DFT results

Calculations on Cl substituting for F (site 1 of 4) in MgAu2F8 in P21/c (1 in 32) with TM (remark: doubtful: it includes the strain energy of another functional's geometry) yield a substitution energy of 1.6 eV. Calculations on Fe-site Mo (MoFe) (next to 12 Ni) in MnFe$_3$Ni$_8$ in F222 (1 out of 9) with GGA-PBEsol yield a substitution energy of 0.1 eV. With PET-MAD-S 1.6 (machine-learned potential), we obtain for Si-site As (AsSi) in IrPtSi in F$\bar{4}$3m (1 out of 8) a substitution energy of 1.8 eV. Calculations on Fe substituting for Co in HfCo2 in Fd-3m (1 in 16) with GGA-PBEsol yield a substitution energy of 0.1 eV. Calculations on In-site Ti (TiIn) in ordered In$_{0.25}$Al$_{0.75}$P in R3m (1 out of 4) with DFT-LDA (remark: doubtful: it includes the strain energy of another functional's geometry) yield a substitution energy of -0.1 eV. With HSE, we obtain for Se-site S (SSe) (site 3 of 4) in MgPb$_2$Se$_3$ in P$\bar{3}$m1 (1 out of 18) a substitution energy of 0.0 eV. With r²SCAN, we obtain for Fe-site Zn (ZnFe) in ordered Sr$_{0.75}$Ca$_{0.25}$FeO$_3$ in P4/mmm (1 out of 8) (remark: doubtful) a substitution energy of 1.4 eV. With r²SCAN, we obtain for La-site Ba (BaLa) (next to 2 Ge and 1 In) in La$_4$InGe in P2$_1$/m (1 out of 16) a substitution energy of 0.6 eV. With PET-OMat-S (machine-learned potential), we obtain for Sn substituting for Al (site 4 of 4) in Ga4Al4AsSb7 in Cm (1 in 12) a substitution energy of 0.7 eV. Calculations on Mg-site Zn (ZnMg) (site 1 of 2) in Mg$_3$In$_2$Ge$_3$N$_8$ in P$\bar{4}$ (1 out of 6) with r²SCAN-L (remark: doubtful: it includes the strain energy of another functional's geometry) yield a substitution energy of 1.6 eV. With AM05, we obtain for Na-site Mg (MgNa) in NaHF$_2$ in Pnnm (1 out of 8) (remark: doubtful: it includes the strain energy of another functional's geometry) a substitution energy of 1.9 eV. With PET-OMat-S (machine-learned potential), we obtain for Pt-site W (WPt) in L12 Fe$_3$Pt in Pm$\bar{3}$m (1 out of 8) a substitution energy of 1.4 eV. With r²SCAN, we obtain for Sb-site Ge (GeSb) (site 2 of 2) in ordered In$_{0.5}$Ga$_{0.5}$As$_{0.625}$Sb$_{0.375}$ in Amm2 (1 out of 6) a substitution energy of 0.6 eV. Calculations on Al-site Ga (GaAl) (6-fold site) in brownmillerite-type Ca$_2$Al$_2$O$_5$ (1 out of 8) with MACE-MPA-0 (machine-learned potential) yield a substitution energy of 3.0 eV. Calculations on Co-site Pd (PdCo) in CoNi$_2$Cu$_2$ in P$\bar{3}$m1 (1 out of 7) with r²SCAN yield a substitution energy of 0.3 eV. With TM, we obtain for Ge-site Si (SiGe) (next to 4 Ni, 1 Pd and 4 Pt) in PdPtNi$_2$Ge$_2$ in P4mm (1 out of 8) (remark: doubtful: it includes the strain energy of another functional's geometry) a substitution energy of -0.7 eV. With HSE, we obtain for P substituting for Si (site 1 of 4) in TiSi4TaC6 in P3m1 (1 in 16) a substitution energy of 0.6 eV. With mBEEF, we obtain for Si-site Ga (GaSi) in Fe$_6$AlSi in P4/mmm (1 out of 4) (remark: doubtful: it includes the strain energy of another functional's geometry) a substitution energy of 0.1 eV. Calculations on Bi-site As (AsBi) (site 1 of 2) in ordered K$_{0.5}$Na$_{0.5}$MgBi in P4mm (1 out of 8) with HSE (remark: doubtful: it includes the strain energy of another functional's geometry) yield a substitution energy of -0.5 eV. Calculations on Ga substituting for Ir in Nb3Ir in Pm-3n (1 in 8) with GGA-PBEsol yield a substitution energy of 0.7 eV. With GGA-PBEsol, we obtain for Sn-site Ge (GeSn) (site 1 of 3) in Pb$_4$Sn$_3$S$_5$Se$_2$ in Cm (1 out of 9) a substitution energy of 0.5 eV. With r²SCAN, we obtain for Ba-site Cs (CsBa) in BaPtBi$_3$ in P1 (1 out of 6) a substitution energy of 1.7 eV. Calculations on Ni-site Pt (PtNi) (4-fold site) in AuNi$_5$Te$_8$ in I$\bar{4}$m2 (1 out of 10) with DFT-LDA (remark: doubtful: it includes the strain energy of another functional's geometry) yield a substitution energy of -0.2 eV. With GGA-PBEsol, we obtain for B-site C (CB) (site 2 of 6) in Na$_3$B$_{20}$ in P2/m (1 out of 40) a substitution energy of -0.7 eV.